Computed values

H-transfer step from adsorbed CH3CH to the Ru(0001) surface, CH3CH* → CH3C* + H* / r2SCAN+rVV10//rev-vdW-DF2 (remark: not checked against measurements) / reaction energy E_rxn, non-interacting separate adsorbates: -0.79 eV